DFT results

formula  symmetry  system  functional  remark  principal ⁶⁹Ga hyperfine value (smallest in size) [MHz]  principal ⁶⁹Ga hyperfine value (middle in size) [MHz]  principal ⁶⁹Ga hyperfine value (largest in size) [MHz]
alpha-GaN  -  nitrogen vacancy adjacent to a germanium atom occupying a gallium lattice site, charge +1, spin 1/2, about C3v symmetry, nucleus: Ga with 3 N at 1.94 Å, 3.19 Å from the atom with the most spin, mean of 3 alike  HSE06  the isotropic part lacks core polarization  259  260  309
zinc-blende GaAs  -  selenium atom occupying an arsenic lattice site adjacent to an oxygen atom occupying an arsenic lattice site, charge +1, spin 1/2, about Cs symmetry, nucleus: Ga with 2 As at 2.46 Å and 1 Se at 2.58 Å, with the most spin  HSE06  this charge is never the stable one; the isotropic part lacks core polarization  2392  2395  2619
β-Ga2O3  C2/m  C on O's site next to interstitial Li, charge 0, spin 1/2, on the O site with 4 Ga at a mean 2.01 Å, about C1 symmetry, nucleus: Ga with 3 O at 1.82 to 1.94 Å, 1 C at 1.92 Å and 1 Li at 2.33 Å, 1.92 Å from the atom with the most spin  HSE06  this charge is never the stable one; the isotropic part lacks core polarization  -131  -143  -144